Simulation summary

At the r2SCAN+rVV10 level, monoclinic GaPSe$_4$ [C2/c] shows a Pugh ratio (K/G) of 2.00, a longitudinal sound velocity of 2.47 km/s, a transverse acoustic velocity of 1.35 km/s, an average sound velocity of 1.51 km/s, a Θ$_D$ of 148 K and a κ$_{min}$ of 0.31 W m-1 K-1. According to r2SCAN+U, monoclinic NiBiLa$_2$O$_6$ [P2$_1$/c] has a Pugh ratio (K/G) of 2.76, a longitudinal sound velocity of 5.25 km/s, a transverse acoustic velocity of 2.59 km/s, an average sound velocity of 2.91 km/s, a Θ$_D$ of 360 K and a κ$_{min}$ of 1.0 W m-1 K-1. At the DFT-r2SCAN level, Hf2Pt2Cu2InAl [P-4m2] (remark: metallic, and in good metals electrons carry most of the heat) shows a Pugh ratio (K/G) of 4.15, a longitudinal sound velocity of 4.14 km/s, a transverse acoustic velocity of 1.77 km/s, an average sound velocity of 2.00 km/s, a Θ$_D$ of 235 K and a κ$_{min}$ of 0.67 W m-1 K-1. At the DFT-r2SCAN level, Sc2IrAgGa4 [Amm2] (remark: metallic, and in good metals electrons carry most of the heat) shows a Pugh ratio (K/G) of 2.22, a longitudinal sound velocity of 4.82 km/s, a transverse acoustic velocity of 2.56 km/s, an average sound velocity of 2.86 km/s, a Θ$_D$ of 331 K and a κ$_{min}$ of 0.84 W m-1 K-1. At the DFT-r2SCAN level, Y5Mg4Ga [P4/mmm] (remark: metallic, and in good metals electrons carry most of the heat) shows a Pugh ratio (K/G) of 1.65, a longitudinal sound velocity of 4.77 km/s, a transverse acoustic velocity of 2.77 km/s, an average sound velocity of 3.07 km/s, a Θ$_D$ of 306 K and a κ$_{min}$ of 0.64 W m-1 K-1. At the DFT-r2SCAN level, GaPOSe3 [P1] shows a Pugh ratio (K/G) of 1.43, a longitudinal sound velocity of 3.41 km/s, a transverse acoustic velocity of 2.05 km/s, an average sound velocity of 2.27 km/s, a Θ$_D$ of 233 K and a κ$_{min}$ of 0.50 W m-1 K-1. According to DFT-r2SCAN, cubic Ni$_6$Y$_{12}$Si [Im$\bar{3}$] (remark: metallic, and in good metals electrons carry most of the heat) has a Pugh ratio (K/G) of 2.44, a longitudinal sound velocity of 4.19 km/s, a transverse acoustic velocity of 2.16 km/s, an average sound velocity of 2.41 km/s, a Θ$_D$ of 250 K and a κ$_{min}$ of 0.57 W m-1 K-1. According to r2SCAN+rVV10, triclinic Mo$_4$TaSe$_{10}$ [P1] (remark: metallic, and in good metals electrons carry most of the heat) has a Pugh ratio (K/G) of 1.52, a longitudinal sound velocity of 3.67 km/s, a transverse acoustic velocity of 2.17 km/s, an average sound velocity of 2.41 km/s, a Θ$_D$ of 261 K and a κ$_{min}$ of 0.59 W m-1 K-1. According to r2SCAN+rVV10, orthorhombic PtCsO$_2$ [Cmcm] has a Pugh ratio (K/G) of 2.69, a longitudinal sound velocity of 2.83 km/s, a transverse acoustic velocity of 1.41 km/s, an average sound velocity of 1.58 km/s, a Θ$_D$ of 164 K and a κ$_{min}$ of 0.38 W m-1 K-1. At the DFT-r2SCAN level, hexagonal In$_2$Pd$_6$P [P$\bar{6}$2m] (remark: metallic, and in good metals electrons carry most of the heat) shows a Pugh ratio (K/G) of 3.51, a longitudinal sound velocity of 4.47 km/s, a transverse acoustic velocity of 2.03 km/s, an average sound velocity of 2.29 km/s, a Θ$_D$ of 271 K and a κ$_{min}$ of 0.75 W m-1 K-1. At the DFT-r2SCAN level, orthorhombic Al$_6$Ag$_6$Y [Immm] (remark: metallic, and in good metals electrons carry most of the heat) shows a Pugh ratio (K/G) of 2.14, a longitudinal sound velocity of 4.93 km/s, a transverse acoustic velocity of 2.65 km/s, an average sound velocity of 2.96 km/s, a Θ$_D$ of 340 K and a κ$_{min}$ of 0.85 W m-1 K-1. At the r2SCAN+U level, double perovskite RuNiLa$_2$O$_6$ shows a Pugh ratio (K/G) of 3.15, a longitudinal sound velocity of 5.75 km/s, a transverse acoustic velocity of 2.72 km/s, an average sound velocity of 3.06 km/s, a Θ$_D$ of 394 K and a κ$_{min}$ of 1.2 W m-1 K-1. According to DFT-r2SCAN, La2YZnS5 [Cmc21] (remark: metallic, and in good metals electrons carry most of the heat) has a Pugh ratio (K/G) of 2.00, a longitudinal sound velocity of 5.04 km/s, a transverse acoustic velocity of 2.76 km/s, an average sound velocity of 3.08 km/s, a Θ$_D$ of 324 K and a κ$_{min}$ of 0.74 W m-1 K-1. At the DFT-r2SCAN level, rhombohedral Pt$_2$IrSc$_4$ [R$\bar{3}$m] (remark: metallic, and in good metals electrons carry most of the heat) shows a Pugh ratio (K/G) of 2.19, a longitudinal sound velocity of 4.64 km/s, a transverse acoustic velocity of 2.47 km/s, an average sound velocity of 2.76 km/s, a Θ$_D$ of 307 K and a κ$_{min}$ of 0.74 W m-1 K-1. At the r2SCAN+rVV10 level, hexagonal GaZnLa$_3$Se$_7$ [P6$_3$] shows a Pugh ratio (K/G) of 2.08, a longitudinal sound velocity of 3.84 km/s, a transverse acoustic velocity of 2.08 km/s, an average sound velocity of 2.32 km/s, a Θ$_D$ of 233 K and a κ$_{min}$ of 0.51 W m-1 K-1. According to DFT-r2SCAN, tetragonal CuNbSc [P4/nmm] (remark: metallic, and in good metals electrons carry most of the heat) has a Pugh ratio (K/G) of 2.48, a longitudinal sound velocity of 4.99 km/s, a transverse acoustic velocity of 2.56 km/s, an average sound velocity of 2.86 km/s, a Θ$_D$ of 329 K and a κ$_{min}$ of 0.84 W m-1 K-1. At the DFT-r2SCAN level, tetragonal Pd$_7$SbP$_2$ [I4/mmm] (remark: metallic, and in good metals electrons carry most of the heat) shows a Pugh ratio (K/G) of 5.28, a longitudinal sound velocity of 4.57 km/s, a transverse acoustic velocity of 1.78 km/s, an average sound velocity of 2.02 km/s, a Θ$_D$ of 240 K and a κ$_{min}$ of 0.72 W m-1 K-1. According to DFT-r2SCAN, rhombohedral Cr$_6$SrS$_8$ [R$\bar{3}$] has a Pugh ratio (K/G) of 1.73, a longitudinal sound velocity of 5.12 km/s, a transverse acoustic velocity of 2.93 km/s, an average sound velocity of 3.25 km/s, a Θ$_D$ of 364 K and a κ$_{min}$ of 0.86 W m-1 K-1. According to DFT-r2SCAN, monoclinic In$_9$Ni$_{13}$ [C2/m] (remark: metallic, and in good metals electrons carry most of the heat) has a Pugh ratio (K/G) of 2.65, a longitudinal sound velocity of 4.76 km/s, a transverse acoustic velocity of 2.38 km/s, an average sound velocity of 2.68 km/s, a Θ$_D$ of 327 K and a κ$_{min}$ of 0.89 W m-1 K-1. At the r2SCAN+U level, triclinic MnCoP$_2$O$_7$ [P1] shows a Pugh ratio (K/G) of 2.46, a longitudinal sound velocity of 7.24 km/s, a transverse acoustic velocity of 3.72 km/s, an average sound velocity of 4.17 km/s, a Θ$_D$ of 555 K and a κ$_{min}$ of 1.6 W m-1 K-1. According to DFT-r2SCAN, Ni12CuGe3 [P4/mmm] (remark: metallic, and in good metals electrons carry most of the heat) has a Pugh ratio (K/G) of 2.32, a longitudinal sound velocity of 5.96 km/s, a transverse acoustic velocity of 3.12 km/s, an average sound velocity of 3.49 km/s, a Θ$_D$ of 467 K and a κ$_{min}$ of 1.4 W m-1 K-1. At the r2SCAN+rVV10 level, Ba2ZnTe2F2 [P-4m2] shows a Pugh ratio (K/G) of 1.88, a longitudinal sound velocity of 3.74 km/s, a transverse acoustic velocity of 2.08 km/s, an average sound velocity of 2.32 km/s, a Θ$_D$ of 232 K and a κ$_{min}$ of 0.50 W m-1 K-1. According to DFT-r2SCAN, monoclinic In$_2$Sr$_8$P [C2/m] (remark: metallic, and in good metals electrons carry most of the heat) has a Pugh ratio (K/G) of 1.92, a longitudinal sound velocity of 2.98 km/s, a transverse acoustic velocity of 1.65 km/s, an average sound velocity of 1.84 km/s, a Θ$_D$ of 154 K and a κ$_{min}$ of 0.28 W m-1 K-1. According to DFT-r2SCAN, monoclinic SrPbO$_2$H$_2$Br$_2$ [Cm] has a Pugh ratio (K/G) of 2.23, a longitudinal sound velocity of 3.00 km/s, a transverse acoustic velocity of 1.59 km/s, an average sound velocity of 1.78 km/s, a Θ$_D$ of 196 K and a κ$_{min}$ of 0.47 W m-1 K-1.